Computed values

The (010) surface plane of La4Ti5Si4O22 (#12) (a half layer of Ti2O12 termination above La4Ti3Si4O10) was studied in r2SCAN+U, where its Δz of surface Ti (positive away from the slab center) equals -0.16 Å.
Within DFT (r2SCAN), the (10-2) surface of Ca4GaNbO8 (P21/c) (ending in Ca over O) is found to have a Δz of surface Ca (positive away from the slab center) of -0.26 Å.
Within DFT (r2SCAN), the (001) surface of Sc4GeAs2Se (P2/m) (ending in half a plane of AsSe over 2 Sc) is found to have a Δz of surface Se (positive away from the slab center) of -0.03 Å and a Δz of surface As (positive away from the slab center) of -0.07 Å.
Within DFT (r2SCAN), the (010) surface plane of TiNb2C3 (#12) (TiNbC2 termination above Nb2C2) is found to have a Δz of surface Ti (positive away from the slab center) of -0.20 Å, a Δz of surface Nb (positive away from the slab center) of -0.18 Å and a Δz of surface C (positive away from the slab center) of -0.05 Å.
The (001) surface plane of Zn2SnSe4 (#121) (a half layer of Sn termination above 2 Se) was studied in r2SCAN+rVV10, where its Δz of surface Sn (positive away from the slab center) equals -0.22 Å.
The (103) surface plane of Sr2Cu2ZnO2S2 (#139) (a half layer of ZnO termination above Sr) was studied in DFT (r2SCAN), where its Δz of surface O (positive away from the slab center) equals 0.01 Å and its Δz of surface Zn (positive away from the slab center) equals -0.15 Å.
The (100) surface plane of EuCuOSe (#129) (EuCuOSe termination above EuCuOSe) was studied in DFT (r2SCAN), where its Δz of surface Eu (positive away from the slab center) equals -0.14 Å, its Δz of surface Cu (positive away from the slab center) equals -0.55 Å, its Δz of surface O (positive away from the slab center) equals 0.12 Å and its Δz of surface Se (positive away from the slab center) equals 0.09 Å.
Within DFT (r2SCAN), the (110) surface plane of Li4NbO4 (#87) (Li termination above O) is found to have a Δz of surface Li (positive away from the slab center) of -0.22 Å.
Within DFT (r2SCAN), the (100) surface plane of CaPdSn2 (#63) (CaPdSn2 termination above CaPdSn2) is found to have a Δz of surface Ca (positive away from the slab center) of -0.04 Å, a Δz of surface Pd (positive away from the slab center) of -0.21 Å and a Δz of surface Sn (positive away from the slab center) of 0.16 Å.
Within DFT (r2SCAN), the (110) surface plane of NdMgSn (#139) (a half layer of Mg termination above NdSn) is found to have a Δz of surface Mg (positive away from the slab center) of -0.27 Å.
Within r2SCAN+rVV10, the (01-11) surface of Mg3Sb2 (P-3m1) (ending in Sb over Mg) is found to have a Δz of surface Sb (positive away from the slab center) of 0.17 Å.
Within DFT (r2SCAN), the (101) surface plane of Zr4N5 (#12) (Zr termination above Zr and 5 N) is found to have a Δz of surface Zr (positive away from the slab center) of -0.18 Å.
The (110) surface plane of silver indium tungstate (#13) (O termination above O, WO, In and O) was studied in DFT (r2SCAN), where its Δz of surface O (positive away from the slab center) equals 0.02 Å.
The (010) surface plane of Ag2VO(P2O7) (#14) (O termination above Ag) was studied in r2SCAN+U, where its Δz of surface O (positive away from the slab center) equals -0.05 Å.
Within r2SCAN+U, the (010) surface of YWO4 (Cmmm) (ending in O over YWO2) is found to have a Δz of surface O (positive away from the slab center) of 0.02 Å.
The (110) surface plane of Sr2NbO3N (#63) (a half layer of O termination above O) was studied in DFT (r2SCAN), where its Δz of surface O (positive away from the slab center) equals -0.39 Å.
The (10-11) surface of SrHfSb2 (R-3m) (ending in half a plane of Sr over Sb) was studied in r2SCAN+rVV10, where its Δz of surface Sr (positive away from the slab center) equals -0.05 Å.
Within DFT (r2SCAN), the (110) surface plane of ordered Hf0.25Ti0.75C (#221) (a half layer of Ti2C2 termination above HfTiC2) is found to have a Δz of surface Ti (positive away from the slab center) of -0.24 Å and a Δz of surface C (positive away from the slab center) of -0.13 Å.
Within DFT (r2SCAN), the (100) surface plane of Cu4SiP8 (#88) (P termination above Cu) is found to have a Δz of surface P (positive away from the slab center) of -0.40 Å.
The (100) surface plane of NaCl-type sodium bromide (NaBr termination above NaBr) was studied in r2SCAN+rVV10, where its Δz of surface Na (positive away from the slab center) equals -0.07 Å and its Δz of surface Br (positive away from the slab center) equals 0.06 Å.
The (110) surface plane of titanium diantimonide (#140) (a half layer of Sb termination above Sb) was studied in DFT (r2SCAN), where its Δz of surface Sb (positive away from the slab center) equals -0.04 Å.
The (120) surface of Ba(OH)2·H2O (Pmc21) (ending in H over H and Ba) was studied in r2SCAN+rVV10, where its Δz of surface H (positive away from the slab center) equals 0.12 Å.
The (111) surface plane of antiperovskite MgNi3C (a half layer of C termination above MgNi3) was studied in DFT (r2SCAN), where its Δz of surface C (positive away from the slab center) equals -0.31 Å.
Within DFT (r2SCAN), the (100) surface plane of rutile-type tantalum dioxide (O termination above Ta) is found to have a Δz of surface O (positive away from the slab center) of 0.07 Å.